1. gas-phase DEA reaction GeCl₂Br + e⁻ → GeClBr + Cl⁻: ωB97M-V//ωB97X-D3(BJ) (remark: not checked against measurements) thermochemical threshold energy at 0 K -1.64 eV
2. gaseous SiPh(OMe)⁺, doublet, cation of: methoxo(phenyl)silicon: ωB97X-D3(BJ) zero-point energy 3.674 eV
3. O diffusion in Ir toward the stepped (211) surface, least tightly bound of 7 adsorbed O per cell (9.6 per nm²), returning to its most stable surface site from its most stable site up to 2.15 Å below, with the others kept on the surface: rev-vdW-DF2 (remark: not checked against measurements; metastable, as a structure with another adatom moved lies lower; rough, as the saddle is mainly a motion of other atoms; the saddle leads to a state with another adatom moved) zero-point correction to the barrier -0.04 eV, rate prefactor (300 °C) 9.3e+12 s⁻¹
4. amorphous InGaZnO4 of low density (5.24 g/cm³), O atom (bonded to 2 Ga and 1 Zn at 1.84 to 1.89 Å), defect-free, quenched sample 4: r2SCAN meta-GGA (remark: such values missed their lab check; a learned potential made the glass) quadrupole coupling C_Q of ¹⁷O 5.05 MHz, field-gradient asymmetry η 0.50